First-principles data

Within r2SCAN+rVV10, CsKPdP2 (Cmcm) is found to have a G of 16 GPa and a Young's modulus of elasticity of 41 GPa.